Computed values

Calculations on the gas-phase reaction RhI3 + NH3 → RhI2(NH2) + HI with PBE0-D3(BJ) (remark: not checked against measurements; a ground state's spin is unsure) yield a reaction enthalpy at 298 K of 81.3 kJ/mol and a reaction entropy at 298 K and 1 bar of 4 J/(mol K). Calculations on the band of the antisymmetric deformation of SiH3 bonded to Si (2 modes per cell) at the reacting site before the step Si2H5* → SiH* + SiH4(g) (at two bonded surface atoms (Si-Si2H5 and Si-H)) on otherwise H-saturated Si(110) surface (computational cell 1.3 nm² in area) with PBEsol yield a harmonic wavenumber (intensity-weighted mean) of 890 cm-1. With r2SCAN, we obtain for the complex formed by fluorine replacing oxygen and an interstitial fluorine atom in α-quartz SiO₂ (space group P3₂21) (charge 0, C1 symmetry, local vibrational mode: the highest of 2, mainly a stretch of Si-F, in a phonon gap) (remark: its lab check passed, but had no case like this) a harmonic wavenumber of 937 cm-1 and a harmonic wavenumber (³⁰Si in place of ²⁸Si at a Si 1.58 Å from the defect's F) of 927 cm-1. Calculations on the (6 5 1̄) surface plane of Mo (space group Im3̄m) (non-reconstructed, misoriented from the (110) plane) with LDA on rescaled PBEsol geometries (remark: not checked against measurements) yield a surface energy of 3.4 J/m².